DFT results

Al1 In1 Pd4 Pt2 in I4/mmm, #139 by HSE -> calculated band gap 0.00 eV
Au1 Rb1 S2 Zn1 in Cmme, #67, neutral vacancy on the Rb sublattice (VRb), 30-atom supercell, referenced to the pure elements by r²SCAN -> formation energy 3.15 eV